Q: What does ωB97M-V//ωB97X-D3(BJ) give for the gas-phase dissociative ionization e⁻ + Ti(NMe2)2(OH) → Ti(NMe2)2⁺ + OH + 2 e⁻ (remark: not checked against measurements)?
A: The thermodynamic threshold (T = 0 K) is 10.98 eV.

Q: What does B2GP-PLYP-D3(BJ)//ωB97X-D3(BJ) give for the SiH2F⁻ + Cl dissociation channel of electron attachment to an isolated SiH2FCl molecule (remark: not checked against measurements)?
A: The thermodynamic threshold (T = 0 K) is 3.48 eV.

Task: estimate the PBE0-D3(BJ)//ωB97X-D3(BJ) result for the gas-phase dissociative electron attachment e⁻ + Ru(CO)4(SMe2) → Ru(CO)4⁻ + Me2S (remark: not checked against measurements).
Answer: thermodynamic threshold (T = 0 K) -0.78 eV

Q: What does ωB97M-V//ωB97X-D3(BJ) give for C2H3⁻ formation by dissociative electron capture in gaseous SnH3(vinyl) with loss of neutral SnH3 (remark: not checked against measurements)?
A: The thermodynamic threshold (T = 0 K) is 2.52 eV.

Task: estimate the CCSD(T)//ωB97X-D3(BJ) result for the F⁻ + CH3CCH2⁺ ion-pair channel of gas-phase CH3CF=CH2 under electron impact (parent molecule: 2-fluoropropene) (remark: not checked against measurements).
Answer: thermodynamic threshold (T = 0 K) 9.53 eV

Task: estimate the B2GP-PLYP-D3(BJ)//ωB97X-D3(BJ) result for the MoO⁺ + OH⁻ channel in the electron-impact ion-pair dissociation of gas-phase MoO(OH) (remark: not checked against measurements; a ground state's spin is unsure).
Answer: thermodynamic threshold (T = 0 K) 10.69 eV

Q: What does CCSD(T)//ωB97X-D3(BJ) give for the CClBr⁻ + H dissociation channel of electron attachment to an isolated CHClBr molecule (remark: not checked against measurements)?
A: The thermodynamic threshold (T = 0 K) is 1.88 eV.

Task: estimate the r2SCAN-D4//ωB97X-D3(BJ) result for the electron-induced dipolar dissociation of gaseous GeHCl2 into H⁻ and GeCl2⁺ (remark: not checked against measurements).
Answer: thermodynamic threshold (T = 0 K) 10.72 eV

Q: What does CCSD(T)//ωB97X-D3(BJ) give for gas-phase NiCl2⁺ production via e⁻ + NiCl2(NH3) → NiCl2⁺ + NH3 + 2e⁻ (remark: not checked against measurements; a ground state's spin is unsure)?
A: The thermodynamic threshold (T = 0 K) is 12.80 eV.

Task: estimate the ωB97M-V//ωB97X-D3(BJ) result for the process e⁻ + HC3N → NCC + CH⁻ (dissociative attachment, gas phase) (parent molecule: cyanoacetylene) (remark: not checked against measurements).
Answer: thermodynamic threshold (T = 0 K) 7.90 eV

Q: What does B2GP-PLYP-D3(BJ)//ωB97X-D3(BJ) give for the gas-phase dissociative ionization e⁻ + SiMe2(NCO) → SiMe2⁺ + NCO + 2 e⁻ (remark: not checked against measurements)?
A: The thermodynamic threshold (T = 0 K) is 11.90 eV.

Q: What does B2GP-PLYP-D3(BJ)//ωB97X-D3(BJ) give for the dissociative attachment process e + C2F2 → F⁻ + C2F in the gas phase (parent molecule: difluoroacetylene) (remark: not checked against measurements)?
A: The thermodynamic threshold (T = 0 K) is 2.03 eV.

Task: estimate the CCSD(T)//ωB97X-D3(BJ) result for the NiF⁻ + Cl dissociation channel of electron attachment to an isolated NiFCl molecule (remark: not checked against measurements; a ground state's spin is unsure; an electronic state is unsure).
Answer: thermodynamic threshold (T = 0 K) 2.79 eV

Task: estimate the B2GP-PLYP-D3(BJ)//ωB97X-D3(BJ) result for the electron-induced dipolar dissociation of gaseous ReO3Cl into O⁻ and ReO2Cl⁺ (remark: not checked against measurements).
Answer: thermodynamic threshold (T = 0 K) 14.50 eV

Task: estimate the PBE0-D3(BJ)//ωB97X-D3(BJ) result for electron-attachment-induced NiPr2 loss from gas-phase SiH2(NiPr2) giving SiH2⁻ (remark: not checked against measurements).
Answer: thermodynamic threshold (T = 0 K) 1.77 eV

Task: estimate the B2GP-PLYP-D3(BJ)//ωB97X-D3(BJ) result for the gas-phase dissociative electron attachment e⁻ + TaMe5 → TaMe4 + CH3⁻ (remark: not checked against measurements; a structure keeps a stray imaginary mode).
Answer: thermodynamic threshold (T = 0 K) 2.45 eV

Q: What does B2GP-PLYP-D3(BJ)//ωB97X-D3(BJ) give for the gas-phase dissociative ionization e⁻ + MoCl4(NCMe)2 → MoCl3(NCMe)2⁺ + Cl + 2 e⁻ (NCMe: acetonitrile) (remark: not checked against measurements)?
A: The thermodynamic threshold (T = 0 K) is 8.88 eV.

Task: estimate the B2GP-PLYP-D3(BJ)//ωB97X-D3(BJ) result for the POBr⁻ + O dissociation channel of electron attachment to an isolated PO2Br molecule (remark: not checked against measurements).
Answer: thermodynamic threshold (T = 0 K) 3.32 eV

Q: What does ωB97M-V//ωB97X-D3(BJ) give for the COCl2⁻ + Cl dissociation channel of electron attachment to an isolated CCl3O molecule (parent molecule: trichloromethoxy radical) (remark: not checked against measurements)?
A: The thermodynamic threshold (T = 0 K) is -1.83 eV.

Q: What does r2SCAN-D4//ωB97X-D3(BJ) give for the gas-phase dissociative electron attachment e⁻ + PH2Me → PH2⁻ + CH3 (remark: not checked against measurements)?
A: The thermodynamic threshold (T = 0 K) is 1.62 eV.

Task: estimate the PBE0-D3(BJ)//ωB97X-D3(BJ) result for the gas-phase ion-pair formation e⁻ + MoCp(CO)2 → MoCp(CO)⁻ + CO⁺ + e⁻ (remark: not checked against measurements; a ground state's spin is unsure).
Answer: thermodynamic threshold (T = 0 K) 15.42 eV

Task: estimate the ωB97M-V//ωB97X-D3(BJ) result for the gas-phase dissociative ionization e⁻ + Sn(iPr)(NMe2)3 → Sn(NMe2)3⁺ + iPr + 2 e⁻ (remark: not checked against measurements).
Answer: thermodynamic threshold (T = 0 K) 8.68 eV

Q: What does ωB97M-V//ωB97X-D3(BJ) give for the gas-phase dissociative electron attachment e⁻ + SiF2(OSiMe3) → SiF(OSiMe3)⁻ + F (remark: not checked against measurements)?
A: The thermodynamic threshold (T = 0 K) is 4.37 eV.

Task: estimate the B2GP-PLYP-D3(BJ)//ωB97X-D3(BJ) result for the gas-phase ion-pair formation e⁻ + AlH(vinyl) → AlH⁺ + C2H3⁻ + e⁻ (remark: not checked against measurements).
Answer: thermodynamic threshold (T = 0 K) 9.89 eV